Computed values

HfO<sub>2</sub>(-111) (monoclinic, clean surface), C atom (bonded to 3 H and C; one of 2 alike) of intact adsorbed Ru(EtCp)2, surface coverage 0.76 nm⁻²; HSE06 ΔSCF on r2SCAN+rVV10 geometries (remark: its lab check passed, but had no case like this); C 1s BE (vs. E<sub>vac</sub> of the adsorbate-free surface, one-point calibration to experiment): 290.34 eV
bare Co(0001), C atom (in C2H6N; bonded to 3 H and N; one of 2 alike) of the adsorbed product of the step SiMe3* → SiMe2* + Me* (earlier: SiMe3(NMe2) dissociates at its bond to NMe2), coverage 1.19 per nm²; RPBE ΔSCF on r2SCAN+rVV10 geometries (remark: its lab check passed, but had no case like this; the product may have lower forms); C 1s core-level binding energy relative to E<sub>F</sub> (calibrated against one experimental peak): 285.10 eV
bare RuAl (110) substrate, C atom (bonded to 3 H and C) of intact adsorbed EtCOOH, surface coverage 1.00 nm⁻²; RPBE ΔSCF on r2SCAN+rVV10 geometries (remark: its lab check passed, but had no case like this); C 1s core-level binding energy relative to E<sub>F</sub> (calibrated against one experimental peak): 284.66 eV
dried a-SiO<sub>2</sub> with strained, exposed Si atoms and 1.4 free OH groups per nm², C atom (bonded to 2 H, C and S) of intact adsorbed BuSH, surface coverage 0.69 nm⁻²; HSE06 ΔSCF on r2SCAN+rVV10 geometries (remark: its lab check passed, but had no case like this; one small patch, and a learned potential made the glass; the surface is metastable, as it has a lower form); C 1s BE (vs. E<sub>vac</sub> of the adsorbate-free surface, one-point calibration to experiment): 292.23 eV